First-principles data

formula & symmetry & case & expt. & theory & remark & net magnetic moment [μB per atom] \\
\hline
LaCrCl2F4 & I4/mmm & spins ferromagnetic & - & r²SCAN & - & 0.38 \\
MnPd$_2$ & Fmmm, no. 69 & - & - & DFT-LDA & - & 0.00 \\
CsCuSe$_3$U & Cmcm, no. 63 & +1.5% biaxial strain in the (100) plane, other dimensions held & - & GGA-PBEsol & - & 0.33 \\
AlMnSc & Imma, no. 74 & - & - & BEEF-vdW & - & 0.00 \\
Co$_2$Ru$_3$ & I4/mmm, no. 139 & -1.2% uniaxial strain along [001] & - & HSEsol & doubtful & 1.17 \\
Mn$_5$Mo$_2$ & I4/mmm, no. 139 & - & - & HSE03 & - & 2.95 \\
Heusler Co$_2$GeMn & - & -3% biaxial strain in the (001) plane & unstrained Co2GeMn (Fm-3m): saturation moment per atom 1.28 μB & r²SCAN & - & 1.25 \\
AlFeIr$_6$ & P4/mmm, no. 123 & spins up-up-down & - & vdW-DF-cx & - & 0.10 \\
Co$_3$Mn$_5$Nb$_3$Zn & P3m1, no. 156 & -1.5% uniaxial strain along [0001] & - & GGA-PBEsol & - & 0.09 \\
CCo$_3$Pu & Pm$\bar{3}$m, no. 221 & - & - & DFT-LDA & - & 0.96 \\
AuNi$_4$Pt$_5$ & P4/mmm, no. 123 & - & - & BEEF-vdW & - & 0.42 \\
CoFe$_6$MnPt$_2$ & P4mm, no. 99 & - & - & GGA-PBEsol & - & 1.78 \\